{"compound": "Σ3 [1-10] (77-2)/(1 1 10) asymmetrical tilt grain boundary in bcc niobium", "method": "DFT (PBEsol)", "remark": "not checked against measurements", "work of separation per unit area [J m⁻²]": 4.22}
{"compound": "the bcc Mo(110) / 3.6 F atoms per nm² / bcc Mo(110) junction", "system": "listed from the bottom up, close-packed rows parallel", "method": "RPBE", "remark": "the same calculation in r2SCAN missed its lab check; an idealized interface", "minimum work of separation [J m⁻²]": 3.27}
{"compound": "(121) TB in MnP-type NiSi", "method": "DFT (PBEsol)", "remark": "not checked against measurements", "work of separation per unit area [J m⁻²]": 3.36}
{"compound": "Σ41 (443)[1-10] symmetric tilt grain boundary in CsCl-type RhAl", "method": "RPBE", "remark": "not checked against measurements; a lower structure may exist", "work of separation per unit area [J m⁻²]": 2.53}
{"compound": "the (001) twin boundary in β-Ga2O3", "method": "HSE06 hybrid DFT", "remark": "not checked against measurements; the cut leaves faces that lie above the crystal's plain ones", "work of separation per unit area [J m⁻²]": 2.52}
{"compound": "Σ5 [001] asymmetric tilt CSL boundary joining the (740) and (810) planes in fcc copper", "method": "r2SCAN meta-GGA", "remark": "not checked against measurements", "work of separation per unit area [J m⁻²]": 2.83}
{"compound": "the Σ3 (77-5)/(-1 -1 11)[1-10] asymmetric tilt grain boundary in diamond-cubic Si", "method": "DFT (PBEsol)", "remark": "not checked against measurements; a lower structure may exist; may not be converged; may depend on the cell's size", "work of separation per unit area [J m⁻²]": 2.39}
{"compound": "O-intercalated hcp Ru(0001) / hcp Ru(0001) junction at 15.8 O atoms per nm²", "system": "bottom-to-top order, close-packed directions parallel", "method": "DFT (PBEsol)", "remark": "the same calculation in r2SCAN missed its lab check; an idealized interface", "minimum work of separation [J m⁻²]": 1.01}
{"compound": "the Σ41 (910)[001] symmetric tilt grain boundary in bcc Ta", "method": "RPBE", "remark": "not checked against measurements; a lower structure may exist", "work of separation per unit area [J m⁻²]": 3.86}
{"compound": "the Σ19 (331)[1-10] symmetric tilt grain boundary in fcc Ir", "method": "RPBE", "remark": "not checked against measurements", "work of separation per unit area [J m⁻²]": 3.64}
{"compound": "Σ9 (110) twist grain boundary in fcc Al", "method": "DFT (PBEsol)", "remark": "not checked against measurements; the cut leaves faces that lie above the crystal's plain ones", "work of separation per unit area [J m⁻²]": 1.83}
{"compound": "WC-type WC (40-41) twin boundary", "method": "DFT (PBEsol)", "remark": "not checked against measurements; a lower structure may exist", "work of separation per unit area [J m⁻²]": 4.95}
{"compound": "Σ5 (430)/(100)[001] asymmetric tilt grain boundary in rock-salt MgO", "method": "DFT (PBEsol)", "remark": "not checked against measurements", "work of separation per unit area [J m⁻²]": 1.03}
{"compound": "Σ57 (871)[-111] symmetric tilt grain boundary in fcc Rh", "method": "RPBE", "remark": "not checked against measurements; a lower structure may exist; the work of separation may be too high; may not be converged; may depend on the cell's size", "work of separation per unit area [J m⁻²]": 3.26}
{"compound": "the Σ19 (116)[1-10] symmetric tilt grain boundary in CsCl-type IrAl", "method": "DFT (PBEsol)", "remark": "not checked against measurements", "work of separation per unit area [J m⁻²]": 4.34}
{"compound": "Σ13 (320)[001] symmetric tilt grain boundary in rock-salt TiN", "method": "DFT (PBEsol)", "remark": "not checked against measurements", "work of separation per unit area [J m⁻²]": 2.27}
{"compound": "bcc W(110)/fcc Cu(111) interface with 15.1 O atoms/nm²", "system": "bottom-up sequence, lattice matching 14:18 (surface cells), largest strain 1.3%, in-plane rotation of close-packed rows 6° per successive crystal", "method": "DFT (PBEsol)", "remark": "the same calculation in r2SCAN missed its lab check; an idealized interface", "minimum work of separation [J m⁻²]": 0.80}
{"compound": "the Σ19 (116)[1-10] symmetric tilt grain boundary in bcc W", "method": "r2SCAN meta-GGA", "remark": "not checked against measurements", "work of separation per unit area [J m⁻²]": 5.56}
{"compound": "Σ67 (337)[1-10] symmetric tilt grain boundary in rock-salt TaC", "method": "r2SCAN meta-GGA", "remark": "not checked against measurements", "work of separation per unit area [J m⁻²]": 4.08}
{"compound": "C11b MoSi2 (312) twin boundary", "method": "r2SCAN meta-GGA", "remark": "not checked against measurements", "work of separation per unit area [J m⁻²]": 2.74}
{"compound": "symmetric [1-100] tilt GB on the (11-27) plane in hcp Re", "method": "r2SCAN meta-GGA", "remark": "not checked against measurements; may depend on the cell's size", "work of separation per unit area [J m⁻²]": 5.43}
{"compound": "Al-terminated θ-CuAl2(110)/H/Al2-terminated θ-CuAl2(110) junction with 8.2 H atoms/nm²", "system": "bottom-to-top order, close-packed directions parallel", "method": "RPBE", "remark": "the same calculation in r2SCAN missed its lab check; an idealized interface", "minimum work of separation [J m⁻²]": 1.28}
{"compound": "the Σ59 (553)[1-10] symmetric tilt grain boundary in CsCl-type NiAl", "method": "RPBE", "remark": "not checked against measurements", "work of separation per unit area [J m⁻²]": 2.60}
{"compound": "the Σ67 (337)[1-10] symmetric tilt grain boundary in diamond-cubic Ge", "method": "HSE06 hybrid DFT", "remark": "not checked against measurements; a lower structure may exist; may depend on the cell's size", "work of separation per unit area [J m⁻²]": 1.62}